Calculated properties

harmonic transition-state theory on rev-vdW-DF2 gives the dissociation of adsorbed HCHO into adsorbed CH2 and O on Ru(10-11) (remark: this method missed its lab check on barriers) a log10 of the forward rate coefficient in s⁻¹ at 200 °C of 6.7, a log10 of the forward rate coefficient in s⁻¹ at 300 °C of 7.9, a log10 of the forward rate coefficient in s⁻¹ at 400 °C of 8.7, a base-10 logarithm of the per-site reverse rate constant in s⁻¹ at 300 °C and unit coverages of -0.9 and a log10 of the reactive sticking coefficient at 300 °C of 0.0.
rev-vdW-DF2 predicts that star-C4 adsorbed on Si-terminated MnP-type RhSi(011) (axes b < a < c) (star-C4: three bare carbon atoms around a fourth) has a Bader charge on the adsorbate (net) of -2.02 e, a Δφ on adsorption at 1.58 nm² per adsorbate of 0.09 eV and a highest harmonic wavenumber of the adsorbate of 1263 cm-1.
scalar-relativistic r2SCAN gives an isolated pair of neutral Sc and Tc atoms (lowest electronic state found, classical scattering by the repulsive part of the potential, Tc striking Sc at rest, by laboratory energy) (remark: not checked against measurements) a nuclear stopping cross section at 318 eV of 500 eV Å², a nuclear stopping cross section at 953 eV of 973 eV Å², a nuclear stopping cross section at 3178 eV of 1810 eV Å² and a nuclear stopping cross section at 9534 eV of 2720 eV Å².
r²SCAN gives a Ti atom (bonded to 1 O at 1.70 Å and 5 N at 2.13 to 2.47 Å; bonded to the added O; 0.3 Å outside the electrode's outer plane against the amorphous SiO2) at interstitial O (2.0 Å into the amorphous SiO2 from the electrode's outer plane) in a stack of pair of (001) TiN electrodes separated by amorphous HfO2 and amorphous SiO2 (stack enriched in O by 1.7 atoms/nm²) (remark: one small model of the interface) a ground-state atoms-in-molecules (AIM) charge on Ti of 2.06 e.